DFT results

elementary step SiCl2I2* → SiCl2I* + I* at the Co/Si-terminated (100) surface of CoSi
functional: harmonic transition-state theory on rev-vdW-DF2
remark: this method missed its lab check on barriers
log10 of the site-normalized backward rate constant in s⁻¹ at unit coverages, 300 °C: -1.8
log10 of the reactive sticking coefficient at 300 °C: 0.0

methylated amorphous SiO2 (a model of SiOCH), with 2.8 Si-CH3 and 1.4 OH per nm², reaction O-[C10H23Si]* + Ru(EtCp)2 → O-Ru(EtCp)* + [C10H23Si]EtCp (Ru(EtCp)2 = bis(ethylcyclopentadienyl)ruthenium) at a full inhibitor layer of (dimethylamino)dimethyl(octyl)silane (bound by SiMe2(nOct)(NMe2) + H* → SiC10H23* + C2H7N; 0.7 per nm²), 1.45 nm² cell, gas at 10 Pa
functional: transition-state theory on optB88-vdW//r²SCAN+rVV10
remark: not checked against measurements; a higher saddle may lie on the way; from a constrained structure, not a true saddle; one patch of a glass that a learned potential made; the slab may have a lower form; with estimated vibrations
log10 of the site-normalized net reaction rate in s⁻¹ at 150 °C, with competing channels neglected: -39.2
log10 of the site-normalized net reaction rate in s⁻¹ at 250 °C, with competing channels neglected: -30.8
log10 of the site-normalized net reaction rate in s⁻¹ at 350 °C, with competing channels neglected: -25.1

F on O's site in amorphous In-Ga-Zn oxide (In:Ga:Zn = 2:2:1), at an O site originally bonded to Ga at 1.87 Å, Ga at 1.90 Å, In at 2.33 Å
functional: DD-PBE0
remark: a learned potential made the glass; not checked against measurements; one site in one model
(+1/-1) CTL below the CBM: -0.67 eV

amorphous In-Zn oxide (In:Zn = 1:3), Zn atom (bonded to 3 O; to 4 O without the defect; 2.82 Å from the defect) at an O vacancy holding one H (charge -1; as H on metal; the missing O was bonded to 4 Zn; nearest metals Zn at 1.3 Å, Zn at 1.7 Å, Zn at 1.7 Å, Zn at 2.8 Å and In at 3.3 Å)
functional: r2SCAN meta-GGA
remark: not checked against measurements; a learned potential made the glass; it may ionize in a larger cell; metals trap two of the electrons, and in HSE06 such forms are almost never as stable as charge +1; includes a lasting rearrangement of the glass; without the cell's charged background, about 0.2 eV higher per unit of positive charge; with the core hole its sign may differ
initial-state zinc 1s core-electron binding energy minus its mean value in the film without defects: 0.20 eV
defect-induced initial-state shift in the Zn 1s binding energy of the same atom: 0.50 eV

amorphous indium-gallium oxide (1:1 In:Ga), Ga atom (with a share of the trapped electrons; neighbours O at 1.90, 1.90, 2.02 and 2.18 Å; nearest metal In at 2.65 Å; 1.71 Å from the defect) at an O vacancy holding one H (charge -1; as H on metal; the missing O was bonded to 1 In and 2 Ga; nearest metals In at 1.5 Å, Ga at 1.7 Å, Ga at 2.7 Å, Ga at 3.5 Å and In at 3.7 Å)
functional: HSE06 on r²SCAN geometries
remark: such values missed their lab check; a learned potential made the glass; metals trap two of the electrons, and in HSE06 such forms are almost never as stable as charge +1
⁷¹Ga quadrupole coupling C_Q (eQV_zz/h): 12.7 MHz
EFG tensor asymmetry: 0.41

clean (0001) facet of Ru, reaction NiCp2 → Ni(C5H5)* + C5H5* (NiCp2 = bis(cyclopentadienyl)nickel), in-plane cell area 1.01 nm², pressure of the gas 10 Pa
functional: transition-state theory on rev-vdW-DF2//r²SCAN+rVV10
remark: this method missed its lab check on sticking probabilities; a higher saddle may lie on the way; crowded by its periodic images; the adsorbed molecule has a nearly broken bond; the product can fall back, so it assumes a further step that takes 1 s; with estimated vibrations
log10 of the site-normalized net reaction rate in s⁻¹ at 150 °C, with competing channels neglected: 3.6
log10 of the site-normalized net reaction rate in s⁻¹ at 250 °C, with competing channels neglected: 2.8
log10 of the site-normalized net reaction rate in s⁻¹ at 350 °C, with competing channels neglected: 2.2
log10 of the site-normalized net reaction rate in s⁻¹ at 450 °C, with competing channels neglected: 1.7

gas-phase dissociative electron attachment e⁻ + PhPO3H2 → C6H6O2P⁻ (SMILES O=[P](O)c1ccccc1) + OH, parent molecule: phenylphosphonic acid
functional: B2GP-PLYP-D3(BJ)//ωB97X-D3(BJ)
remark: not checked against measurements
thermochemical threshold at 0 K: 2.94 eV

gaseous InCl2(NH2), name: amidodichloroindium
functional: ωB97X-D3(BJ)
Hirshfeld charge on In: 0.68 e
per-atom Cl Hirshfeld charge: -0.26 e
Hirshfeld fragment charge of the amide (NH2) ligand: -0.17 e

amorphous 1:2:1 indium-gallium-zinc oxide, Ga atom (bonded to 5 O; 3.87 Å from the defect) at an O vacancy holding two H (charge 0; as two H on metals; the missing O was bonded to 3 In; nearest metals In at 2.1 Å, In at 2.1 Å, In at 2.1 Å, Ga at 3.2 Å and Zn at 3.7 Å)
functional: r2SCAN meta-GGA
remark: such values missed their lab check; a learned potential made the glass
⁷¹Ga quadrupole coupling C_Q (eQV_zz/h): -10.1 MHz
EFG tensor asymmetry: 0.59

surface-bound HI on (210)-oriented HfSi (silicon termination, axial lengths b < c < a)
functional: rev-vdW-DF2
remark: this method missed its lab check on binding energies
ΔG_ads (harmonic approximation, 200 °C, 10 Pa): 0.35 eV
ΔG_ads (harmonic approximation, 300 °C, 10 Pa): 0.57 eV
ΔG_ads (harmonic approximation, 400 °C, 10 Pa): 0.78 eV

the gas-phase dissociative ionization e⁻ + AlH(NHtBu) → Al(NHtBu) + H⁺ + 2 e⁻
functional: PBE0-D3(BJ)//ωB97X-D3(BJ)
remark: not checked against measurements
thermochemical threshold at 0 K: 15.45 eV

indium gallium zinc oxide InGaZnO4 (space group #10), Li-on-Zn substitution complexed with a Si-on-Ga substitution, Ga and Zn ordered in rows, charge 0, C1 symmetry, local vibrational mode: the highest of 4
functional: HSE06 at r²SCAN's lattice
remark: its lab check passed, but had no case like this
harmonic vibrational wavenumber: 911 1/cm